Simulation summary

trigonal Ba<sub>2</sub>IrMgO<sub>6</sub> (P-3m1) | hybrid DFT (HSE06) | computed band gap E<sub>g</sub>: 1.78 eV
monoclinic Ga<sub>2</sub>N<sub>4</sub>SiZn (Pc) | DFT (r2SCAN) | computed band gap E<sub>g</sub>: 2.82 eV
rhombohedral MnO<sub>3</sub>Zr (R3c) | DFT (r2SCAN) | computed band gap E<sub>g</sub>: 2.87 eV
Ca3La2As4 (Cmcm), no spin | DFT (r2SCAN) | computed band gap E<sub>g</sub>: 0.00 eV